- Sb2Te2Se (0001) (R-3m) with an Au (111) (Fm-3m) overlayer: r2SCAN+rVV10 (remark: this method failed a lab check: work of separation) work of separation 0.671 J/m²
- MgTiO3 (0001) (R-3) with a BaMg2Bi2 (0001) (P-3m1) overlayer: r2SCAN+rVV10 work of separation 1.38 J/m², shortest distance across 2.31 Å, interface dipole 2.19 eV
- R-3m CuAlO2(01-12) on Pbam PbZrO3(001): r2SCAN+rVV10 work of separation 1.88 J/m², shortest distance across 1.92 Å, interface dipole 1.48 eV
- V2AlC (0001) (P63/mmc) with a FeCo (110) (Pm-3m) overlayer: r2SCAN+rVV10 work of separation 5.26 J/m², shortest distance across 2.41 Å, contact potential 0.0939 eV
- Rh2P (110) (Fm-3m) with an IrO2 (100) (P42/mnm) overlayer: r2SCAN+rVV10 work of separation 2.31 J/m², shortest distance across 1.70 Å, contact potential 1.33 eV
- TlCl (110) (Pm-3m) with a ScPtSb (110) (F-43m) overlayer: r2SCAN+rVV10 work of separation 1.01 J/m², shortest distance across 2.48 Å, interface dipole 0.382 eV
- Pd3S (001) (Cmcm) with a Ni3C (10-14) (R-3c) overlayer: r2SCAN+rVV10 work of separation 3.53 J/m², shortest distance across 2.02 Å, contact potential 0.0228 eV
- Co (100) (Fm-3m) with a MnAs (10-10) (P63/mmc) overlayer: r2SCAN+rVV10 work of separation 2.36 J/m², shortest distance across 2.22 Å, contact potential 0.473 eV